Simulation summary

Sn on In's site near the interface of amorphous HfO2 on amorphous In2O3, 3.0 Å into the amorphous In2O3 from interface 1 / DFT-HSE06 (remark: one site in one model; shallow levels aren't counted; includes a wider rearrangement of the stack) / stable charge state at the VBM of amorphous In2O3: 3 e / equilibrium charge state at E_F = E_C in a-In2O3: 1 e